Within PBE+D3(BJ), the (110) surface of CdZnTe2 (I-42d) (8.9 Å film) is found to have a surface energy σ of 0.4 J m⁻².
Pb substituting for Ta in NbTaSi2 (Pmm2) (1 in 8) was studied in DFT-PBEsol, where its lattice constant a equals 3.198 angstrom, its cell parameter along the b axis equals 4.027 angstrom, its unit-cell edge length c equals 4.944 angstrom, its average distance from the dopant site to its 12 nearest neighbors equals 2.927 angstrom and its change in average atomic volume equals 1.943 %.